Within DFT-r2SCAN, molybdenum borosilicide (Mo5SiB2) in I4/mcm, tetragonal is found to have a ρ × λ (worst axis) of 11.4 ×10⁻¹⁶ Ω m².
Within DFT-r2SCAN, Sr2Pt3GaAl4 in P-4m2, tetragonal is found to have a ρ × λ (worst axis) of 36.5 ×10⁻¹⁶ Ω m².
CrCo2Ir in Ama2, orthorhombic was studied in DFT-r2SCAN, where its ρ × λ (worst axis) equals 14.9 ×10⁻¹⁶ Ω m² and its spin polarization P of the electric current equals -31 %.
Within DFT-r2SCAN, SrCoNb2N4 in Cmcm, orthorhombic is found to have a ρ × λ (worst axis) of 297 ×10⁻¹⁶ Ω m².
Within DFT-r2SCAN, Y8Al in I4/mmm, tetragonal is found to have a ρ × λ (worst axis) of 45.3 ×10⁻¹⁶ Ω m².
Within DFT-r2SCAN, YPd7Sb2 in I4/mmm, tetragonal is found to have a ρ × λ (worst axis) of 19.0 ×10⁻¹⁶ Ω m².
Sc2Pd3Ag3 in P63/mmc, hexagonal was studied in DFT-r2SCAN, where its ρ × λ (worst axis) equals 27.7 ×10⁻¹⁶ Ω m².
Within DFT-r2SCAN, Y5Pd2Te in I4/mcm, tetragonal is found to have a ρ × λ (worst axis) of 32.9 ×10⁻¹⁶ Ω m².
Ca3Zn9Ga2 in Immm, orthorhombic was studied in DFT-r2SCAN, where its ρ × λ (worst axis) equals 19.7 ×10⁻¹⁶ Ω m².
Li2PaPt2 in R-3m was studied in DFT-r2SCAN, where its ρ × λ (worst axis) equals 15.9 ×10⁻¹⁶ Ω m².
Within r2SCAN+rVV10, La6RuIr2Cl3 in C2/m, monoclinic is found to have a ρ × λ (worst axis) of 362 ×10⁻¹⁶ Ω m².
Within DFT-r2SCAN, LaIr2B2 in Fddd, orthorhombic is found to have a ρ × λ (worst axis) of 23.6 ×10⁻¹⁶ Ω m².